When CrGaRu2 in P4/mmm, no. 123 is calculated with r²SCAN, the per-atom electron population of the occupied Ga(4p) states is 2.1 and the occupied Ga 4p band centre relative to E_F is -4.02 eV.
When Hf3MnCo2 in P4/mmm is calculated with r²SCAN, the per-atom electron population of the occupied Hf(5d) states is 3.2, the occupied Hf 5d band centre relative to E_F is -2.32 eV, the per-atom electron population of the occupied Mn(3d) states is 6.0, the occupied Mn 3d band centre relative to E_F is -1.19 eV, the per-atom electron population of the occupied Co(3d) states is 7.8 and the occupied Co 3d band centre relative to E_F is -2.28 eV.
We ran r2SCAN+rVV10 on PtGe2Te2S2 in C2/m and found that its per-atom electron population of the occupied Pt(5d) states is 8.8, its barycentre of the filled part of the Pt 5d band referenced to the valence band edge E_v is -4.51 eV, its per-atom electron population of the occupied Ge(4s) states is 1.5, its barycentre of the filled part of the Ge 4s band referenced to the valence band edge E_v is -8.93 eV, its per-atom electron population of the occupied Ge(4p) states is 2.3 and its per-atom electron population of the occupied Te(5s) states is 1.8.
When Sb3SrZn3 in P63/m, no. 176 is calculated with r2SCAN+rVV10, the per-atom electron population of the occupied Zn(3d) states is 10, the occupied Zn 3d band centre relative to E_F is -7.30 eV, the per-atom electron population of the occupied Sb(5s) states is 1.8, the occupied Sb 5s band centre relative to E_F is -9.17 eV, the per-atom electron population of the occupied Sb(5p) states is 4.4 and the occupied Sb 5p band centre relative to E_F is -2.26 eV.
When Rb3PdH5 in P4/mbm is calculated with r²SCAN, the per-atom electron population of the occupied Rb(4p) states is 6.0, the barycentre of the filled part of the Rb 4p band referenced to the valence band edge E_v is -10.68 eV, the per-atom electron population of the occupied Pd(4d) states is 9.3, the barycentre of the filled part of the Pd 4d band referenced to the valence band edge E_v is -1.72 eV, the per-atom electron population of the occupied H(1s) states is 1.4 and the barycentre of the filled part of the H 1s band referenced to the valence band edge E_v is -1.94 eV.
We ran r²SCAN on Ca2PdZn4Si3 in P-4m2 and found that its per-atom electron population of the occupied Pd(4d) states is 9.5, its occupied Pd 4d band centre relative to E_F is -3.07 eV, its per-atom electron population of the occupied Zn(3d) states is 10, its occupied Zn 3d band centre relative to E_F is -7.69 eV, its per-atom electron population of the occupied Si(3p) states is 4.0 and its occupied Si 3p band centre relative to E_F is -2.95 eV.
We ran r2SCAN+rVV10 on Cl6HgIn2Tl2 in P-1, no. 2 and found that its per-atom electron population of the occupied Tl(6s) states is 1.9, its barycentre of the filled part of the Tl 6s band referenced to the valence band edge E_v is -3.52 eV, its per-atom electron population of the occupied Tl(6p) states is 0.8, its per-atom electron population of the occupied Hg(5d) states is 10, its barycentre of the filled part of the Hg 5d band referenced to the valence band edge E_v is -4.96 eV and its per-atom electron population of the occupied In(5s) states is 1.0.
We ran r2SCAN+rVV10 on C32H34N2O2S2 in P-1, no. 2 and found that its per-atom electron population of the occupied C(2p) states is 2.8, its barycentre of the filled part of the C 2p band referenced to the valence band edge E_v is -5.86 eV, its per-atom electron population of the occupied H(1s) states is 0.7, its barycentre of the filled part of the H 1s band referenced to the valence band edge E_v is -6.14 eV, its per-atom electron population of the occupied O(2p) states is 4.6 and its barycentre of the filled part of the O 2p band referenced to the valence band edge E_v is -4.53 eV.
When OOsPY in P4/nmm, no. 129 is calculated with r²SCAN, the per-atom electron population of the occupied O(2p) states is 4.9 and the occupied O 2p band centre relative to E_F is -4.31 eV.
We ran r²SCAN on AuCu4Pd5 in P4/mmm, no. 123 and found that its per-atom electron population of the occupied Pd(4d) states is 9.5, its occupied Pd 4d band centre relative to E_F is -2.29 eV, its per-atom electron population of the occupied Cu(3d) states is 9.8, its occupied Cu 3d band centre relative to E_F is -1.96 eV, its per-atom electron population of the occupied Au(5d) states is 9.7 and its occupied Au 5d band centre relative to E_F is -3.78 eV.
When YRhSbO in P4/nmm is calculated with r²SCAN, the per-atom electron population of the occupied Y(4d) states is 1.4, the occupied Y 4d band centre relative to E_F is -5.13 eV, the per-atom electron population of the occupied Rh(4d) states is 8.4, the occupied Rh 4d band centre relative to E_F is -3.25 eV, the per-atom electron population of the occupied Sb(5s) states is 1.6 and the occupied Sb 5s band centre relative to E_F is -10.59 eV.
When AsPtY in P63/mmc, no. 194 is calculated with r²SCAN, the per-atom electron population of the occupied As(4p) states is 3.8 and the occupied As 4p band centre relative to E_F is -3.97 eV.
We ran r²SCAN on GaMn2Pt5 in Pbam, no. 55 and found that its per-atom electron population of the occupied Mn(3d) states is 5.5, its occupied Mn 3d band centre relative to E_F is -2.94 eV, its per-atom electron population of the occupied Pt(5d) states is 9.1, its occupied Pt 5d band centre relative to E_F is -3.41 eV, its per-atom electron population of the occupied Ga(4s) states is 1.2 and its occupied Ga 4s band centre relative to E_F is -7.74 eV.
We ran r²SCAN on Ca2RuZn2 in Immm, no. 71 and found that its per-atom electron population of the occupied Ru(4d) states is 8.2, its occupied Ru 4d band centre relative to E_F is -1.29 eV, its per-atom electron population of the occupied Zn(3d) states is 10 and its occupied Zn 3d band centre relative to E_F is -7.20 eV.
We ran r²SCAN on PtRhScSn in F-43m, no. 216 and found that its per-atom electron population of the occupied Sc(3d) states is 1.8, its occupied Sc 3d band centre relative to E_F is -3.03 eV, its per-atom electron population of the occupied Rh(4d) states is 8.6, its occupied Rh 4d band centre relative to E_F is -2.48 eV, its per-atom electron population of the occupied Pt(5d) states is 9.0 and its occupied Pt 5d band centre relative to E_F is -3.96 eV.
When Ba4AgGaS6 in P21/c is calculated with r2SCAN+rVV10, the per-atom electron population of the occupied Ag(4d) states is 9.9, the barycentre of the filled part of the Ag 4d band referenced to the valence band edge E_v is -3.11 eV, the per-atom electron population of the occupied Ba(5p) states is 6.0, the barycentre of the filled part of the Ba 5p band referenced to the valence band edge E_v is -12.08 eV, the per-atom electron population of the occupied Ga(4s) states is 1.0 and the barycentre of the filled part of the Ga 4s band referenced to the valence band edge E_v is -7.80 eV.
We ran r²SCAN on BaInRuZn2 in P4/mmm, no. 123 and found that its per-atom electron population of the occupied In(5s) states is 1.5, its occupied In 5s band centre relative to E_F is -5.30 eV, its per-atom electron population of the occupied In(5p) states is 2.6 and its occupied In 5p band centre relative to E_F is -2.00 eV.
We ran r2SCAN+rVV10 on K4Np3S8Y in R-3m, no. 166 and found that its per-atom electron population of the occupied S(3p) states is 4.8 and its barycentre of the filled part of the S 3p band referenced to the valence band edge E_v is -3.33 eV.
When Mo2VW2 in R-3m, no. 166 is calculated with r²SCAN, the per-atom electron population of the occupied V(3d) states is 3.8, the occupied V 3d band centre relative to E_F is -1.91 eV, the per-atom electron population of the occupied W(5d) states is 4.9, the occupied W 5d band centre relative to E_F is -2.86 eV, the per-atom electron population of the occupied Mo(4d) states is 5.3 and the occupied Mo 4d band centre relative to E_F is -2.71 eV.
When InN2SnZr4 in P-6m2, no. 187 is calculated with r²SCAN, the per-atom electron population of the occupied Zr(4d) states is 2.8, the occupied Zr 4d band centre relative to E_F is -2.90 eV, the per-atom electron population of the occupied In(5s) states is 1.1, the occupied In 5s band centre relative to E_F is -5.69 eV, the per-atom electron population of the occupied In(5p) states is 2.2 and the occupied In 5p band centre relative to E_F is -2.74 eV.
When Al2BaSb4Sr2 in C2/m, no. 12 is calculated with r2SCAN+rVV10, the per-atom electron population of the occupied Ba(5p) states is 6.0, the occupied Ba 5p band centre relative to E_F is -13.67 eV, the per-atom electron population of the occupied Al(3p) states is 1.9, the per-atom electron population of the occupied Sb(5s) states is 1.7, the occupied Sb 5s band centre relative to E_F is -9.21 eV and the per-atom electron population of the occupied Sb(5p) states is 4.3.
When AsCaNi in P-6m2, no. 187 is calculated with r²SCAN, the per-atom electron population of the occupied Ni(3d) states is 9.0, the occupied Ni 3d band centre relative to E_F is -1.59 eV, the per-atom electron population of the occupied As(4s) states is 1.7, the occupied As 4s band centre relative to E_F is -11.21 eV, the per-atom electron population of the occupied As(4p) states is 4.4 and the occupied As 4p band centre relative to E_F is -3.22 eV.
When Sr2Ni3CuSi2 in P3m1 is calculated with r²SCAN, the per-atom electron population of the occupied Ni(3d) states is 9.0, the occupied Ni 3d band centre relative to E_F is -1.94 eV, the per-atom electron population of the occupied Cu(3d) states is 9.7, the occupied Cu 3d band centre relative to E_F is -3.63 eV, the per-atom electron population of the occupied Si(3p) states is 3.6 and the occupied Si 3p band centre relative to E_F is -3.37 eV.
We ran r²SCAN on CeGe2Li in Pnma, no. 62 and found that its per-atom electron population of the occupied Ce(5d) states is 2.2, its occupied Ce 5d band centre relative to E_F is -2.51 eV, its per-atom electron population of the occupied Ce(4f) states is 1.2, its occupied Ce 4f band centre relative to E_F is -0.46 eV, its per-atom electron population of the occupied Ge(4s) states is 1.4 and its occupied Ge 4s band centre relative to E_F is -8.72 eV.
When C18H30N12NiO8S6 in P-1, no. 2 is calculated with r2SCAN+rVV10, the per-atom electron population of the occupied Ni(3d) states is 8.7, the barycentre of the filled part of the Ni 3d band referenced to the valence band edge E_v is -1.18 eV, the per-atom electron population of the occupied C(2p) states is 2.6, the barycentre of the filled part of the C 2p band referenced to the valence band edge E_v is -5.36 eV, the per-atom electron population of the occupied O(2p) states is 4.9 and the barycentre of the filled part of the O 2p band referenced to the valence band edge E_v is -4.23 eV.
We ran r²SCAN on AlGePt4Sc2 in Amm2, no. 38 and found that its per-atom electron population of the occupied Sc(3d) states is 1.8, its occupied Sc 3d band centre relative to E_F is -2.56 eV, its per-atom electron population of the occupied Pt(5d) states is 9.0, its occupied Pt 5d band centre relative to E_F is -3.65 eV, its per-atom electron population of the occupied Al(3p) states is 2.3 and its occupied Al 3p band centre relative to E_F is -3.92 eV.
When Ag2Be2F7Na in R32, no. 155 is calculated with r²SCAN, the per-atom electron population of the occupied Ag(4d) states is 9.9, the barycentre of the filled part of the Ag 4d band referenced to the valence band edge E_v is -0.80 eV, the per-atom electron population of the occupied F(2p) states is 5.7 and the barycentre of the filled part of the F 2p band referenced to the valence band edge E_v is -2.88 eV.
We ran r²SCAN on LaNi4Ge2 in R-3m and found that its per-atom electron population of the occupied La(5d) states is 2.2, its occupied La 5d band centre relative to E_F is -2.38 eV, its per-atom electron population of the occupied La(4f) states is 0.2, its occupied La 4f band centre relative to E_F is -1.59 eV, its per-atom electron population of the occupied Ni(3d) states is 8.9 and its occupied Ni 3d band centre relative to E_F is -1.88 eV.
When C6H16Cl2N4O10 in P21/c, no. 14 is calculated with r2SCAN+rVV10, the per-atom electron population of the occupied N(2p) states is 3.9, the barycentre of the filled part of the N 2p band referenced to the valence band edge E_v is -6.57 eV, the per-atom electron population of the occupied Cl(3p) states is 1.4 and the barycentre of the filled part of the Cl 3p band referenced to the valence band edge E_v is -8.28 eV.
We ran r2SCAN+rVV10 on Cl6KPb2Tl in R3, no. 146 and found that its per-atom electron population of the occupied K(3p) states is 6.0, its barycentre of the filled part of the K 3p band referenced to the valence band edge E_v is -12.19 eV, its per-atom electron population of the occupied Tl(6s) states is 2.0, its barycentre of the filled part of the Tl 6s band referenced to the valence band edge E_v is -3.28 eV, its per-atom electron population of the occupied Tl(6p) states is 0.7 and its per-atom electron population of the occupied Pb(6s) states is 2.0.
When Cu4Ga2MnSc in P4/mmm, no. 123 is calculated with r²SCAN, the per-atom electron population of the occupied Ga(4s) states is 1.3, the occupied Ga 4s band centre relative to E_F is -7.16 eV, the per-atom electron population of the occupied Ga(4p) states is 3.0 and the occupied Ga 4p band centre relative to E_F is -3.35 eV.
When Pt3Sc2Si5 in Cmc21, no. 36 is calculated with r²SCAN, the per-atom electron population of the occupied Sc(3d) states is 2.0, the occupied Sc 3d band centre relative to E_F is -3.12 eV, the per-atom electron population of the occupied Pt(5d) states is 8.9, the occupied Pt 5d band centre relative to E_F is -5.46 eV, the per-atom electron population of the occupied Si(3p) states is 2.9 and the occupied Si 3p band centre relative to E_F is -4.86 eV.